Computed values

Compound & Symmetry & Case & Functional & Result \\
\hline
CoCuNiSi$_3$ & R3m & - & PET-OMat-S (machine-learned potential) & cell volume per atom 13.2 Å³/atom \\
Sr$_2$Ag$_2$Bi$_2$Se$_3$S$_3$ & Pm & (1,1) superlattice & PBEsol0 & computed VBM–CBM gap 2.29 eV \\
AgCuAuI4 & I-4 & - & WC & cell volume per atom 31.9 Å³/atom \\
Fe$_3$Co$_2$Ir$_2$Cu & P4mm & (1,1) superlattice & MACE-MPA-0 (machine-learned potential) & Hill shear modulus 74.47 GPa; Young's modulus (Voigt–Reuss–Hill average) 198.8 GPa; Γ-point frequency of the computational cell's topmost phonon branch 253.4 cm-1; Poisson's ratio (Voigt–Reuss–Hill average) 0.335; polycrystalline P-wave velocity 4.979 km s⁻¹; polycrystalline transverse sound velocity 2.481 km s⁻¹ \\
AgAu & Pbcm & (2,2) superlattice & SevenNet-l3i5 (machine-learned potential) & cell volume per atom 18.1 Å³/atom \\
YLu & P$\bar{3}$m1 & (4,4) superlattice & r2SCAN & cell volume per atom 31.2 Å³/atom \\
Y$_2$Ag$_2$SiGe & P$\bar{6}$m2 & (1,1) superlattice & PBEsol & cell volume per atom 20.3 Å³/atom \\
1T-NbSe$_2$ & - & - & OFR2 & N(E) within ~0.4 eV of E$_F$ 0.544 states/eV per atom \\